[vdW-DF-cx] trigonal Mo2SeTe3 in P3m1, neutral Se antisite on the Mo site (Se_Mo) (next to 3 Se and 3 Te), relative to the pure elements, supercell of 24 atoms (remark: doubtful: it includes the strain energy of another functional's geometry): defect formation enthalpy ΔH_f = 4.06 eV